* HfVO₄ (#47): DFT-LDA (remark: doubtful: it includes the strain energy of another functional's geometry) formation enthalpy -3.3 eV per atom
* Ti₃NbCo₈Al₄ (#221): AM05 (remark: doubtful: it includes the strain energy of another functional's geometry) formation energy referenced to the Fm3̄m phases of TiCo₂Al and NbCo₂Al 1.658 meV atom⁻¹
* manganese aluminum (MnAl), (100)-oriented film, approximately 8 Å thick, indexed in the ordered unit cell, with Ga on the outermost Al sites: optB86b-vdW+SOC E_vac − E_F 4.8 eV
* MnFePt₂Ni₈ (#12): r²SCAN+rVV10 DOS near E_F (about ±0.4 eV) 0.753 states/eV per atom, spin polarisation in the vicinity of the Fermi level -59.13 %, highest spin magnetic moment among all atomic sites 3.793 Bohr magnetons, formation energy referenced to the Cmmm phases of MnPtNi₄ and FePtNi₄ -2.721 meV atom⁻¹